Calculated properties

With CCSD(T)//ωB97X-D3(BJ), we obtain for the gas-phase dissociation Mo(allyl)2 → Mo(allyl) + allyl (remark: not checked against measurements; a ground state's spin is unsure) a 0 K bond dissociation energy of 3.28 eV.
Calculations on the gas-phase dissociation RuCpEt → RuEt + Cp with CCSD(T)//ωB97X-D3(BJ) (remark: not checked against measurements; some of this molecule's thresholds have a large triples correction; a species has a lower, rearranged form) yield a 0 K bond dissociation energy of 4.60 eV.
Calculations on the gas-phase dissociation GaMe(NHtBu) → Ga(NHtBu) + CH3 with CCSD(T)//ωB97X-D3(BJ) (remark: not checked against measurements) yield a 0 K bond dissociation energy of 1.09 eV.
Calculations on the gas-phase dissociation In(OH)(Me-amd)2 → In(Me-amd)2 + OH (Me-amd: N,N'-dimethylacetamidinato) with PBE0-D3(BJ)//ωB97X-D3(BJ) (remark: not checked against measurements) yield a 0 K bond dissociation energy of 3.78 eV.
Calculations on the gas-phase dissociation Hf(OMe)4(NMe3) → Hf(OMe)4 + NMe3 with B2GP-PLYP-D3(BJ)//ωB97X-D3(BJ) (remark: not checked against measurements) yield a 0 K bond dissociation energy of 0.85 eV.
Calculations on the gas-phase dissociation Nb(O)HEt2 → NbHEt2 + O with B2GP-PLYP-D3(BJ)//ωB97X-D3(BJ) (remark: not checked against measurements) yield a 0 K bond dissociation energy of 8.00 eV.
With r2SCAN-D4//ωB97X-D3(BJ), we obtain for the gas-phase dissociation Fe(CO)3(PF3) → Fe(CO)2(PF3) + CO (remark: not checked against measurements; the double hybrid and the other functionals disagree; a ground state's spin is unsure) a 0 K bond dissociation energy of 1.82 eV.
With CCSD(T)//ωB97X-D3(BJ), we obtain for the gas-phase dissociation SiCl(NMe2)2 → SiCl(NMe2) + NMe2 (remark: not checked against measurements) a 0 K bond dissociation energy of 1.94 eV.
With B2GP-PLYP-D3(BJ)//ωB97X-D3(BJ), we obtain for the gas-phase dissociation TeH(NEt2) → TeH + NEt2 (remark: not checked against measurements) a 0 K bond dissociation energy of 1.65 eV.
With ωB97M-V//ωB97X-D3(BJ), we obtain for the gas-phase dissociation Cr(CO)5(NCMe) → Cr(CO)5 + MeCN (NCMe: acetonitrile) (remark: not checked against measurements) a 0 K bond dissociation energy of 1.21 eV.
With r2SCAN-D4//ωB97X-D3(BJ), we obtain for the gas-phase dissociation CoCp(C2Me2)(CO) → CoCp(C2Me2) + CO (C2Me2: 2-butyne) (remark: not checked against measurements; the double hybrid and the other functionals disagree; a ground state's spin is unsure) a 0 K bond dissociation energy of 1.44 eV.
With PBE0-D3(BJ)//ωB97X-D3(BJ), we obtain for the gas-phase dissociation PMe2(OiPr) → PMe(OiPr) + CH3 (remark: not checked against measurements) a 0 K bond dissociation energy of 2.92 eV.